formula	space group	system	method	result	experiment
L21 Ru₂TiAl(210)	-	-	r2SCAN	γ_surf 2.68 J m⁻²	-
CdPt₃O₇ (cadmium platinum oxide)	R3̄	-	r2SCAN	calculated band gap 1.71 eV	-
NaNbSe₂ (sodium niobium selenide)	P6₃/mmc	-	HSE06	calculated direct band gap 1.57 eV	-
Zn₂GeSiAs₄	I4̄2m	-	HSE06+D3	ΔEf -0.17 eV per atom	-
LaMnAsO₆	P312	-	HSE06	calculated direct band gap 4.47 eV	-
ScAlF6	R-3	-	r2SCAN	ΔEf -4.07 eV per atom	-
Hf₃OS₅	P2₁/m	-	r²SCAN+rVV10	net spin moment 0.00 μB/atom	-
Pb₃MoO₆ (lead molybdenum oxide)	P2₁/m	(001) surface plane	r2SCAN	γ_surf 0.26 J m⁻²	-
Cs₆Lu₈O₁₂(O₂)₃	P1̄	-	r2SCAN	atomic volume 18.4 Å³ per atom	-
TiSnO3	P-31c	-	r²SCAN, without spin-orbit coupling, averaged at 300 K, over all directions	avg. mh* 0.50 mₑ	-
CsGaSi7Te12	P1	temperature: 300	Boltzmann equation in r²SCAN	mean fractional phonon linewidth at T = 300 K from r²SCAN Boltzmann transport calculations 9.81 %	-
Zn3Ni13O16	Pm-3n	-	r²SCAN+U	ΔEf -1.30 eV per atom	-
Mg₃Zr₄N₇ (magnesium zirconium nitride)	C2/m	-	r²SCAN+rVV10, for the best-conducting or the mean polarisation	lowest plasmon energy ħω_p (highest-conductivity or averaged polarization) 1.35 eV	-
Cr(IO3)(SeO3)	P3	-	r²SCAN+U	net spin moment 0.33 μB/atom	-
TiNbC₂ (titanium niobium carbide)	P4/mmm	-	r2SCAN	logarithmic average phonon frequency ω_log in r2SCAN 36.4 meV; clean-limit London penetration depth (r2SCAN) 41 nm; clean-limit coherence length (r2SCAN) 128 nm; spread of SC gap Δ(k) over the FS, r2SCAN 69 %; r2SCAN-calculated λ × mean-squared phonon energy 1288 meV²; pair-breaking current density in the absence of defects 48 MA/cm²	-
KBi3	Pm-3m	-	r²SCAN+rVV10	atomic volume 31.3 Å³ per atom	-
GeSi₃	R3m	-	HSE06	calculated direct band gap 1.84 eV; calculated electronic band gap Eg with SOC included 1.01 eV	-
Sc-Ti-Al compound ScTiAl₆	Fm3̄m	-	r2SCAN	ΔEf -0.44 eV per atom	-
Ti6ZnAl2	I4/mmm	no spin	r²SCAN+rVV10	ΔEf -0.24 eV per atom	-
AgBe6AuAl2O10	R-3m	temperature: 300	Boltzmann equation in PET-MAD, on a structure that the potential relaxed and DFT didn't	MLIP-BTE ⟨κ_lat⟩ at 300 K 55.55 W/mK; isotropic average of κl at 300 K in the absence of isotopic disorder (MLFF-based Boltzmann transport calculation) 56.61 W/mK; mean frequency-normalised phonon linewidth at 300 K from MLIP-based Boltzmann transport 0.50 %; off-diagonal fraction κOD/κL at 300 K (phonon Boltzmann transport, MLFF) 1.00 %; four-phonon scattering rate normalized to the total rate for heat-carrying phonons at 300 K (BTE with MLP force constants) 3.0 %; thermal-conductivity-weighted median phonon mean free path at 300 K from the BTE with a machine-learning interatomic potential 38.7 nm	-
ThBiH (thorium bismuth hydride)	P6̄m2	temperature: 300	Boltzmann equation in PET-MAD, on a structure that the potential relaxed and DFT didn't	off-diagonal fraction κOD/κL at 300 K (phonon Boltzmann transport, MLFF) 0.97 %; four-phonon scattering rate normalized to the total rate for heat-carrying phonons at 300 K (BTE with MLP force constants) 11.3 %; thermal-conductivity-weighted median phonon mean free path at 300 K from the BTE with a machine-learning interatomic potential 31.0 nm; phonon thermal conductivity along a at 300 K from the BTE with MLIP force constants 6.39 W/mK; lattice thermal conductivity along the b axis at 300 K from the Boltzmann transport equation with a machine-learning potential 6.39 W/mK; κL along c at 300 K (MLIP-BTE) 11.94 W/mK	-
CaCoTi₂O₆ (calcium cobalt titanium oxide)	P4₂/nmc	-	PBEsol+U, on the structure from r²SCAN+U, of the electrons alone, at long wavelengths	refractive index 2.653; Δn 0.048	-
Ca₃YO₄ (calcium yttrium oxide)	Pm3̄m	(100) surface plane	r2SCAN	γ_surf 0.70 J m⁻²	-
pyrite-type RhTe₂	-	-	r²SCAN+rVV10	density ρ 8.78 g cm⁻³; decomposition energy (negative if stable) 25 meV atom⁻¹; E_coh per atom 4.06 eV per atom; electronic density of states at the Fermi level N(EF) 0.65 per eV per atom	density = 8.84 g/cm³ (pyrite, polycrystal)